Relaxed structures from a DFT study of perovskite SrZrO3 with 1 Zr vacancy and 2 O vacancies in 8 formula units; lowest arrangement found, stress-free

They can include metastable forms, forms that only their symmetry keeps from distorting, and reference structures, such as a clean host or a free molecule. Many lattices were held, and may come from another functional. Learned potentials proposed many of the starting structures, and made any amorphous part.

A crystal, started in the perovskite structure (22 O, 8 Sr and 7 Zr atoms), loosely relaxed in PBEsol with the lattice free:
37
Lattice="8.1463 -0.016 -0.0062 -0.0162 8.2566 -0.0227 -0.0062 -0.0226 8.1247" pbc="T T T"
O 6.595 1.679 -0.008
Sr 0.185 8.191 0.041
O 4.136 6.04 1.584
O 2.38 -0.001 1.688
Zr 6.292 2.037 1.8
O 4.255 2.373 1.779
O 6.585 4.11 1.78
Zr 2.06 6.186 1.935
Zr 6.194 6.166 1.943
Zr 2.178 2.053 2.008
O 5.958 0.04 2.327
O 2.001 4.109 2.283
O 0.06 6.538 2.368
O 0.133 1.856 2.479
Sr 0.02 4.249 3.833
O 5.776 5.852 3.934
Sr 3.992 4.165 3.999
O 2.428 6.251 4.01
Sr 4.129 8.052 3.974
O 2.767 1.858 4.085
Sr 7.922 0.032 4.233
O 0.088 2.403 5.496
O 5.918 8.15 5.585
O 8.088 5.889 5.701
Zr 1.889 2.077 5.931
O 2.399 4.087 5.892
Zr 1.999 6.175 6.047
Zr 6.013 6.167 6.004
O 1.703 -0.002 6.147
O 5.621 4.198 6.294
O 3.958 6.439 6.507
Sr 7.76 3.908 7.545
O 1.993 2.213 8.032
Sr 3.892 4.192 7.98
O 1.583 5.858 8.073
O 6.454 6.523 8.061
Sr 4.415 8.22 8.092

A crystal, started in the perovskite structure (22 O, 8 Sr and 7 Zr atoms), loosely relaxed in PBEsol with the lattice free:
37
Lattice="8.1396 0.0856 0.035 0.0858 8.1392 0.003 0.0351 0.003 8.2806" pbc="T T T"
Sr 3.566 4.591 0.274
O 0.261 1.781 1.616
O 4.26 6.423 1.764
O 6.55 4.067 1.929
Zr 6.3 1.982 2.002
Zr 2.207 2.133 2.047
Zr 6.111 6.134 1.998
O 4.24 1.551 2.134
O 6.828 8.016 2.137
O 2.212 3.987 2.38
O 1.99 1.589 4.033
O 6.613 2.085 4.043
Sr 0.116 0.027 4.126
Sr 8.157 4.113 4.147
O 6.038 5.919 4.074
Sr 3.839 4.464 4.17
O 2.305 6.518 4.205
Sr 4.109 8.149 4.169
O 4.177 2.39 5.676
O 1.816 4.081 5.833
O 8.169 6.618 5.93
Zr 6.154 2.099 6.116
O 5.827 8.17 6.074
Zr 2.172 2.058 6.16
O 6.672 4.095 6.203
Zr 6.182 6.113 6.181
Zr 2.045 6.194 6.174
O 0.133 1.684 6.298
O 4.146 5.788 6.443
O 2.465 0.053 6.537
Sr 8.25 8.106 8.134
Sr 4.253 0.109 8.194
O 6.095 1.863 8.202
O 2.5 2.333 8.222
Sr 8.202 4.045 8.17
O 1.613 5.889 8.16
O 6.549 6.198 8.237

A crystal, started in the perovskite structure (22 O, 8 Sr and 7 Zr atoms), loosely relaxed in PBEsol with the lattice free:
37
Lattice="8.1443 0.0262 -0.0548 0.0264 8.2662 0.0023 -0.0548 0.0021 8.1449" pbc="T T T"
Sr 4.206 0.039 -0.029
O 6.5 6.151 0.04
O 6.253 2.56 0.179
Sr 0.238 8.231 0.154
Sr 0.058 4.278 0.282
O 2.381 0.027 1.572
O 4.177 5.974 1.779
O 5.889 0.247 1.898
Zr 2.094 6.292 2.019
Zr 6.216 6.401 2.115
Zr 6.065 2.312 2.21
O 1.61 4.359 2.193
O 0.054 6.832 2.343
O 6.628 4.338 2.36
O 4.247 2.624 2.49
Sr 3.746 0.384 3.559
Sr 4.089 4.523 4.011
Sr 0.257 4.095 4.147
O 2.415 6.589 4.103
O 5.719 6.638 4.108
O 6.77 2.06 4.174
O 1.785 1.848 4.257
Sr 0.109 8.265 4.311
O 0.069 6.115 5.707
O 5.959 4.25 5.932
O 2.397 4.203 5.986
Zr 2.126 2.121 6.086
Zr 6.194 6.336 6.089
Zr 6.282 2.199 6.237
Zr 2.12 6.292 6.166
O 6.497 0.141 6.392
O 4.184 1.974 6.429
O 1.934 0.092 6.518
O 4.147 6.384 6.575
O 0.213 2.386 6.781
Sr 4.283 4.335 8.054
O 1.61 6.078 8.123

A crystal, started in the perovskite structure (22 O, 8 Sr and 7 Zr atoms), relaxed in PBEsol with the lattice free:
37
Lattice="8.0016 -0.0233 -0.0474 -0.0223 8.4587 0.0012 -0.0471 0.0021 8.3432" pbc="T T T"
Sr 7.777 0.022 0.044
Sr 7.925 4.529 0.042
Sr 4.13 0.176 0.097
O 6.488 2.177 0.134
O 5.97 6.516 0.051
O 2.119 4.61 1.305
O 0.164 6.581 1.852
O 4.118 1.655 2
O 3.894 6.826 2.044
Zr 6.037 2.241 2.128
O 6.018 4.392 2.051
O 6.287 0.077 2.223
Zr 5.992 6.511 2.153
Zr 1.993 6.151 2.543
O 7.977 2.273 2.762
Sr 2.255 2.78 2.782
Sr 4.182 0.166 4.075
O 1.758 4.841 4.111
O 6.129 6.493 4.242
O 1.963 7.395 4.219
Sr 7.953 0.392 4.325
Sr 7.364 4.154 4.303
O 5.713 2.21 4.354
O 2.333 1.531 4.794
Zr 1.939 6.058 5.786
O 7.957 2.287 6.105
Zr 5.913 6.502 6.292
O 5.904 0.141 6.374
Zr 5.892 2.278 6.397
Zr 2 2.248 6.544
O 6.046 4.424 6.468
O 3.799 6.531 6.474
O 0.111 6.599 6.503
O 1.893 4.327 6.867
O 4.002 2.401 7.12
O 1.858 0.779 7.868
Sr 4.036 4.574 8.275

A crystal, started in the perovskite structure (22 O, 8 Sr and 7 Zr atoms), relaxed in r2SCAN+rVV10 with the lattice free:
37
Lattice="8.0413 -0.0214 -0.0506 -0.0203 8.4653 0.0068 -0.0506 0.0077 8.3508" pbc="T T T"
Sr 7.819 0.033 0.056
Sr 4.154 0.163 0.086
O 6.507 2.195 0.127
Sr 7.965 4.508 0.052
O 6.006 6.53 0.056
O 2.129 4.62 1.306
O 0.159 6.581 1.89
O 4.135 1.673 1.974
O 6.031 4.401 2.049
Zr 6.055 2.246 2.132
O 3.913 6.833 2.05
O 6.304 0.082 2.224
Zr 6.017 6.519 2.161
Zr 2.009 6.156 2.551
O 8.014 2.28 2.73
Sr 2.264 2.771 2.777
Sr 4.2 0.166 4.093
O 1.782 4.844 4.125
O 1.976 7.402 4.229
Sr 7.989 0.379 4.322
O 5.738 2.228 4.346
Sr 7.416 4.168 4.302
O 6.155 6.507 4.25
O 2.334 1.533 4.801
Zr 1.957 6.068 5.806
O 7.995 2.302 6.106
Zr 5.946 6.513 6.305
O 5.939 0.15 6.365
Zr 5.92 2.288 6.396
O 6.074 4.438 6.474
O 0.115 6.611 6.506
O 3.82 6.559 6.486
Zr 2.006 2.257 6.55
O 1.906 4.336 6.884
O 4.021 2.396 7.099
O 1.862 0.795 7.89
Sr 4.07 4.561 8.307

A crystal, started in the perovskite structure (22 O, 8 Sr and 7 Zr atoms), relaxed in LDA with the lattice free:
37
Lattice="7.9268 -0.0253 -0.0522 -0.0244 8.3831 -0.0006 -0.0522 0.0003 8.2659" pbc="T T T"
Sr 7.701 0.01 0.037
Sr 7.846 4.482 0.036
O 5.904 6.461 0.045
Sr 4.092 0.152 0.083
O 6.451 2.157 0.121
O 2.093 4.564 1.286
O 0.152 6.518 1.814
O 4.072 1.617 1.97
O 5.956 4.348 2.016
O 3.854 6.772 2.018
Zr 5.977 2.215 2.102
Zr 5.937 6.448 2.127
O 6.24 0.079 2.204
Zr 1.969 6.102 2.515
O -0.02 2.283 2.794
Sr 2.241 2.757 2.759
Sr 4.144 0.157 4.028
O 1.737 4.8 4.075
O 6.087 6.432 4.195
O 1.93 7.339 4.177
Sr 7.871 0.389 4.282
O 5.649 2.189 4.299
Sr 7.296 4.111 4.261
O 2.32 1.513 4.745
Zr 1.909 6.014 5.742
O 7.878 2.272 6.026
Zr 5.852 6.442 6.228
O 5.841 0.142 6.305
Zr 5.825 2.257 6.337
O 5.98 4.381 6.407
O 3.755 6.483 6.424
Zr 1.977 2.223 6.485
O 0.094 6.544 6.462
O 1.867 4.292 6.811
O 3.956 2.379 7.084
O 1.836 0.73 7.769
Sr 3.992 4.541 8.201
